{"formula": "ordered WSe0.5Te1.5", "sg": "P2/m, no. 10", "case": "ultrathin sheet, number of layers: 2", "xc": "r2SCAN", "m_e* [m_e]": 0.49}